Simulation summary

| crystal | space group | case | method | remark | result |
|---|---|---|---|---|---|
| Ta5MoCo4 | No. 123 | - | r2SCAN | - | cell parameter a 3.176 Å; c 14.43 Å; mass per unit volume 14.10 g/cm³; ⟨dNN⟩ 2.659 Å; average bond length from Mo to its 14 closest atoms 2.909 Å |
| HfAu2Zn | - | (110) film, about 9 Å thick, with Zr for the outermost Hf | PBEsol | - | work function 4.55 eV |
| AgInGa2 | No. 123 | lithium substituting for silver (LiAg), site fraction 1/8 | r2SCAN | - | average DOS within approximately ±0.4 eV of the Fermi level 0.354 states/eV per atom |
| CrTe2I | C2/m | sheet, 2 layers | LDA | - | maximum local spin moment 3.493 μ_B |
| Cd2MnSbO6 | C2/m | - | PBEsol+DMFT | not the ground state | long-time d-shell moment in the paramagnet (maximum over sites) 3.905 μ_B; maximum short-time (τ = 0) d-shell moment 3.981 μ_B |
| ordered Rb0.8K0.2H | No. 166 | (11-20) surface, film 6.2 angstroms in thickness | r2SCAN | - | surface energy σ 0.30 J/m^2 |
| Zr2V3Ru | P63/mmc | - | PBEsol | - | average DOS within approximately ±0.4 eV of the Fermi level 1.038 states/eV per atom |
| LaNi2Al3 | P6/mmm | neutral Ni vacancy, 54-atom cell | OFR2 | - | average DOS within approximately ±0.4 eV of the Fermi level 0.642 states/eV per atom |